First-principles data

Crystal	Space group	Case	Functional	Result
InGa3Al2As6	P1	neutral vacant As site (site 3 of 6), 24-atom cell, from the pure elements	PET-OMat-S (machine-learned potential)	formation energy 3.06 eV
SrIrSi	P4/nmm	(100) surface, 8.2 Å film	r2SCAN	mean distance to the nearest neighbour 2.576 Å; distance between the film's outermost nuclei 6.937 Å; shortest distance between two atoms 2.303 Å
(11-20) BaCaAu2As2 surface	P-3m1	8.9 Å film	PBEsol	surface energy 0.81 J/m2
(100) Ti2Ta2Zn surface	Fmmm	5.2 Å film	r2SCAN+SOC	density of states within about 0.2 eV of the Fermi level 1.208 states/eV per atom
(11-20) Ba2AuCu surface	R3m	4.5 Å film	LDA	density of states within about 0.2 eV of the Fermi level 0.378 states/eV per atom
Sc3RhAu2	P4/mmm	neutral Au-on-Rh antisite, 24-atom cell	r2SCAN	density of states within about 0.4 eV of the Fermi level 0.646 states/eV per atom
CsSnSb	P63mc	-	PET-OMat-S (machine-learned potential)	bulk modulus 20 GPa
Y2Ag2Mg2Ga	Cm	-	r2SCAN+D3(BJ)-ATM+SOC	density of states within about 0.4 eV of the Fermi level 0.578 states/eV per atom; energy of mixing from Y2Ag2Ga3 and Y2Ag2Mg3 in the C2/m structure 7.196 meV/atom